[r²SCAN] rhombohedral Al4 As4 S1 Zn1 (R3m), +1.6% (0001) biaxial strain: static relative permittivity = 10.5